RPBE gives TaN in P-62m (ε phase, shear on (11-20) toward [0001] with the other five stress components relaxed) a shear component of the Cauchy stress at an imposed shear strain of 17.5% of 22.8 GPa, a shear component of the Cauchy stress at an imposed shear strain of 19.2% of 22.3 GPa and a shear component of the Cauchy stress at an imposed shear strain of 21% of 21.3 GPa.